Calculated properties

TaMo in Cmmm, (010) surface, 9.2 Å film by PBEsol -> mean distance to the nearest neighbour 2.711 Å, distance between the film's outermost nuclei 6.924 Å, shortest distance between two atoms 2.686 Å
Ba₂CaB₂O₆ in C2/m, No. 12, (1 0 0) face, 4.2 Å film by PBEsol -> mean distance to the nearest neighbour 1.703 Å, distance between the film's outermost nuclei 3.916 Å, shortest distance between two atoms 1.369 Å
AlInO₃ in R3c, No. 161, (112̄0) face, 10.3 Å film by r²SCAN -> mean distance to the nearest neighbour 1.908 Å, distance between the film's outermost nuclei 9.531 Å, shortest distance between two atoms 1.802 Å
hexagonal GeO₂, (0001) face, 5.7 Å film by PBEsol -> mean distance to the nearest neighbour 1.700 Å, distance between the film's outermost nuclei 4.830 Å, shortest distance between two atoms 1.631 Å
GeSb₂S₂Te₂ in R3m, No. 160, free-standing 2D crystal, 2 layers by rev-vdW-DF2 -> mean distance to the nearest neighbour 2.833 Å, height between the outermost atoms 23.26 Å, mean spacing of the layers 13.13 Å
B2NP in R3m, (11-20) surface, 8.7 Å film by PBEsol -> mean distance to the nearest neighbour 1.631 Å, distance between the film's outermost nuclei 8.105 Å, shortest distance between two atoms 1.482 Å
PtCoSi4 in R-3m, (11-20) surface, 5.8 Å film by PBEsol -> mean distance to the nearest neighbour 2.293 Å, distance between the film's outermost nuclei 3.971 Å, shortest distance between two atoms 2.252 Å
rocksalt TiN in Fm3̄m, No. 225, (0 0 1) face, 6.4 Å film by PBE -> mean distance to the nearest neighbour 2.063 Å, distance between the film's outermost nuclei 4.386 Å, shortest distance between two atoms 1.994 Å
wurtzite CdTe in P6₃mc, No. 186, (101̄0) face, 16.1 Å film by PBE -> mean distance to the nearest neighbour 2.826 Å, distance between the film's outermost nuclei 14.00 Å, shortest distance between two atoms 2.740 Å
alpha-PbF₂, (0 0 1) face, 11.7 Å film by PBE -> mean distance to the nearest neighbour 2.397 Å, distance between the film's outermost nuclei 9.920 Å, shortest distance between two atoms 2.277 Å
Au₃AgIn in P3m1, No. 156, (112̄0) face, 4.6 Å film by PBE -> mean distance to the nearest neighbour 2.799 Å, distance between the film's outermost nuclei 2.788 Å, shortest distance between two atoms 2.779 Å
WMn in Cmmm, (010) surface, 12.8 Å film by PBEsol -> mean distance to the nearest neighbour 2.547 Å, distance between the film's outermost nuclei 10.71 Å, shortest distance between two atoms 2.537 Å
Ge4H, sheet, with F for the outermost H by PBE -> mean distance to the nearest neighbour 2.198 Å, height between the outermost atoms 14.27 Å, distance from a replaced site to the nearest atom of the rest of the film 1.772 Å
NbMo in Cmmm, No. 65, (0 1 0) face, 9.1 Å film by PBEsol -> mean distance to the nearest neighbour 2.706 Å, distance between the film's outermost nuclei 6.831 Å, shortest distance between two atoms 2.660 Å
rhombohedral perovskite BiAlO₃, (112̄0) face, 5.4 Å film by PBE -> mean distance to the nearest neighbour 1.893 Å, distance between the film's outermost nuclei 4.463 Å, shortest distance between two atoms 1.746 Å
TaWSi₄ in Cmmm, No. 65, (0 1 0) face, 4.0 Å film by PBEsol -> mean distance to the nearest neighbour 2.512 Å, distance between the film's outermost nuclei 2.470 Å, shortest distance between two atoms 2.470 Å
cubic SrF2 in Fm-3m, (311) surface, 5.3 Å film by PBE -> mean distance to the nearest neighbour 2.315 Å, distance between the film's outermost nuclei 4.001 Å, shortest distance between two atoms 2.261 Å
AlTaO₄ in Pbcn, No. 60, (0 1 0) face, 16.9 Å film by PBEsol -> mean distance to the nearest neighbour 1.854 Å, distance between the film's outermost nuclei 15.71 Å, shortest distance between two atoms 1.770 Å
Sr₂HfRuO₆ in I4/m, No. 87, (1 0 0) face, 11.4 Å film by PBE -> mean distance to the nearest neighbour 2.087 Å, distance between the film's outermost nuclei 10.69 Å, shortest distance between two atoms 1.826 Å
PbC2O4 in P-1, sheet, 2 layers by rev-vdW-DF2 -> mean distance to the nearest neighbour 1.426 Å, height between the outermost atoms 8.407 Å, mean spacing of the layers 4.778 Å
Ru₂IrNi₂Al₅ in P4mm, No. 99, (1 1 0) face, 8.4 Å film by PBEsol -> mean distance to the nearest neighbour 2.486 Å, distance between the film's outermost nuclei 6.505 Å, shortest distance between two atoms 2.370 Å
B20 CoSi in P213, (001) surface, 6.6 Å film by PBEsol -> mean distance to the nearest neighbour 2.283 Å, distance between the film's outermost nuclei 5.072 Å, shortest distance between two atoms 2.265 Å
cubic Ag2O in Pn-3m, (111) surface, 8.1 Å film by PBEsol -> mean distance to the nearest neighbour 2.045 Å, distance between the film's outermost nuclei 6.747 Å, shortest distance between two atoms 2.017 Å
ordered AlP₀.₅Sb₀.₅ in R3m, No. 160, (112̄0) face, 10.3 Å film by PBEsol -> mean distance to the nearest neighbour 2.427 Å, distance between the film's outermost nuclei 9.215 Å, shortest distance between two atoms 2.325 Å